DFT results

hexagonal Zr₆FeGa₂ (P6̄2m, No. 189) by HSE06 -> DOS near EF (about ±0.4 eV) 0.807 states/eV per atom
tetragonal CoIrSi₄ (P4/mmm, No. 123), platinum incorporated on the iridium sublattice, 1 in 4 by r²SCAN -> ΔE_sub 0.04 eV